First-principles data

Calculations on Ge₃Si₈C (space group #8) (uniaxial strain ε = -1.5% along [100]) with PBEsol yield a density of states within about 0.4 eV of the Fermi level of 0.091 states/eV per atom, an energy relative to the unstrained cell of 0.980 meV/atom and a uniaxial stress, positive in tension of -1.001 GPa.
Calculations on ZrTiTa₄Si₁₂ (space group #3) with PBEsol yield a density of states within about 0.4 eV of the Fermi level of 0.256 states/eV per atom.